DFT results

Compound  Space group  Functional  Remark  Result  experimental value
Al2PuN3  Cmc21  r2SCAN  -  largest site-resolved magnetic moment 4.38 μ_B; magnetic polarization J 0.76 T; magnetic energy difference ΔE = E_other − EFM (lowest-energy other order) 4 meV per magnetic atom  -
orthorhombic Co6Gd2Ba2B6Br  Amm2  r2SCAN  the magnetic order is undecided  largest site-resolved magnetic moment 7.05 μ_B; magnetic polarization J 0.64 T; magnitude of the spin polarization at the Fermi level 4 %; magnetic energy difference ΔE = E_other − EFM (lowest-energy other order) 0.0 meV per magnetic atom  -
tetragonal AuW2Ti  P4/nmm  r2SCAN  the magnetic order is undecided  largest site-resolved magnetic moment 0.93 μ_B; magnetic polarization J 0.13 T; magnitude of the spin polarization at the Fermi level 8 %; magnetic energy difference ΔE = E_other − EFM (lowest-energy other order) -1 meV per magnetic atom  -
tetragonal CoScC  P4_2/mmc  r2SCAN  -  largest site-resolved magnetic moment 1.24 μ_B; magnetic polarization J 0.00 T; magnitude of the spin polarization at the Fermi level 0.00 %; magnetic energy difference ΔE = E_other − EFM (lowest-energy other order) -46.3 meV per magnetic atom  -
rhombohedral Al16Y6Gd6Si3O48  R3  r2SCAN  the magnetic order is undecided  largest site-resolved magnetic moment 6.87 μ_B; magnetic polarization J 0.00 T; magnetic energy difference ΔE = E_other − EFM (lowest-energy other order) 0.0 meV per magnetic atom  -
Co4AlSi3  R3  r2SCAN  the magnetic order is undecided  largest site-resolved magnetic moment 0.61 μ_B; magnetic polarization J 0.00 T; magnitude of the spin polarization at the Fermi level 0.00 %; magnetic energy difference ΔE = E_other − EFM (lowest-energy other order) -2 meV per magnetic atom  -
LiNi3Al2  P-3m1  r2SCAN  the magnetic order is undecided  largest site-resolved magnetic moment 0.26 μ_B; magnetic polarization J 0.12 T; magnitude of the spin polarization at the Fermi level 34 %; magnetic energy difference ΔE = E_other − EFM (lowest-energy other order) 1 meV per magnetic atom  -
YScSb  P4/nmm  r2SCAN  the magnetic order is undecided  largest site-resolved magnetic moment 0.30 μ_B; magnetic polarization J 0.05 T; magnitude of the spin polarization at the Fermi level 24 %; magnetic energy difference ΔE = E_other − EFM (lowest-energy other order) 1 meV per magnetic atom  -
hexagonal V6N7  P-6m2  r2SCAN  the magnetic order is undecided  largest site-resolved magnetic moment 0.24 μ_B; magnetic polarization J 0.09 T; magnitude of the spin polarization at the Fermi level 68 %; magnetic energy difference ΔE = E_other − EFM (lowest-energy other order) 0.0 meV per magnetic atom  -
orthorhombic AlGa2Co  Cmcm  r2SCAN  -  largest site-resolved magnetic moment 0.65 μ_B; magnetic polarization J 0.00 T; magnitude of the spin polarization at the Fermi level 0.00 %; magnetic energy difference ΔE = E_other − EFM (lowest-energy other order) -9 meV per magnetic atom  -
hexagonal Al7Mn3Sc3Si5  P6_3/mmc  r2SCAN  -  largest site-resolved magnetic moment 0.58 μ_B; magnetic polarization J 0.00 T; magnitude of the spin polarization at the Fermi level 0.00 %; magnetic energy difference ΔE = E_other − EFM (lowest-energy other order) -6 meV per magnetic atom  -
monoclinic Co4NaGeO10  C2/m  r2SCAN  -  largest site-resolved magnetic moment 0.91 μ_B; magnetic polarization J 0.06 T; magnetic energy difference ΔE = E_other − EFM (lowest-energy other order) -29 meV per magnetic atom  -
monoclinic Sn5InCd5Ag12GdTe12Se12  C2  r²SCAN+rVV10  the magnetic order is undecided  largest site-resolved magnetic moment 6.98 μ_B; magnetic polarization J 0.06 T; magnetic energy difference ΔE = E_other − EFM (lowest-energy other order) 0.0 meV per magnetic atom  -
tetragonal Pd3TaH  I4mm  r2SCAN  the magnetic order is undecided  largest site-resolved magnetic moment 0.18 μ_B; magnetic polarization J 0.08 T; magnitude of the spin polarization at the Fermi level 40 %; magnetic energy difference ΔE = E_other − EFM (lowest-energy other order) 2.8 meV per magnetic atom  -
TiW4C5  Amm2  r2SCAN  the magnetic order is undecided  largest site-resolved magnetic moment 0.20 μ_B; magnetic polarization J 0.09 T; magnitude of the spin polarization at the Fermi level 8 %  -
orthorhombic ScNi2Sr2O4Cl2F  Cmcm  r²SCAN+rVV10  -  largest site-resolved magnetic moment 1.59 μ_B; magnetic polarization J 0.00 T; magnetic energy difference ΔE = E_other − EFM (lowest-energy other order) -117 meV per magnetic atom  -
RhPt2  Cmcm  r²SCAN+rVV10  the magnetic order is undecided  largest site-resolved magnetic moment 0.82 μ_B; magnetic polarization J 0.39 T; magnitude of the spin polarization at the Fermi level 12 %; magnetic energy difference ΔE = E_other − EFM (lowest-energy other order) 2 meV per magnetic atom  -
CuMg4O5  Pnnm  r2SCAN  -  largest site-resolved magnetic moment 0.59 μ_B; magnetic polarization J 0.00 T; magnetic energy difference ΔE = E_other − EFM (lowest-energy other order) -70 meV per magnetic atom  -
CsVF3  R-3m  r²SCAN+U  -  largest site-resolved magnetic moment 2.26 μ_B; magnetic polarization J 0.00 T; magnetic energy difference ΔE = E_other − EFM (lowest-energy other order) -76 meV per magnetic atom  -
trigonal Mn4Se3Br2  P-3m1  r²SCAN+rVV10  -  largest site-resolved magnetic moment 4.42 μ_B; magnetic polarization J 0.00 T; magnetic energy difference ΔE = E_other − EFM (lowest-energy other order) -74.7 meV per magnetic atom  -
cubic Ti6Mg2C7  Fm-3m  r2SCAN  the magnetic order is undecided  largest site-resolved magnetic moment 0.27 μ_B; magnetic polarization J 0.13 T; magnitude of the spin polarization at the Fermi level 1 %; magnetic energy difference ΔE = E_other − EFM (lowest-energy other order) 3 meV per magnetic atom  -
orthorhombic MnTe2  Pnnm  r2SCAN  -  largest site-resolved magnetic moment 4.35 μ_B; magnetic polarization J 0.00 T; magnitude of the spin polarization at the Fermi level 0.00 %; magnetic energy difference ΔE = E_other − EFM (lowest-energy other order) -105 meV per magnetic atom  MnTe2 (cubic, Pa-3): ordered moment = 5 μB (for Mn, 4.2 K)
orthorhombic Cu4BiAg2O8  Cmmm  r2SCAN  -  largest site-resolved magnetic moment 0.48 μ_B; magnetic polarization J 0.00 T; magnitude of the spin polarization at the Fermi level 0.00 %; magnetic energy difference ΔE = E_other − EFM (lowest-energy other order) -7 meV per magnetic atom  -
Ni4Pt3  R-3m  r2SCAN  -  largest site-resolved magnetic moment 1.00 μ_B; magnetic polarization J 0.00 T; magnitude of the spin polarization at the Fermi level 0.00 %; magnetic energy difference ΔE = E_other − EFM (lowest-energy other order) -6 meV per magnetic atom  -